Calculated properties

Compound	Symmetry	System	Method	Remark	Result
Rh4InSe8	F-43m	(001) surface, 15.8 Å film	r2SCAN+D3(BJ)-ATM	-	surface formation energy 0.49 J/m^2
Al₂Se₃	Cm	-	PBEsol	doubtful: it relaxed to a cell whose proportions differ from the given one's by over 8%	hole effective mass mh* harmonically averaged over directions 0.853 m₀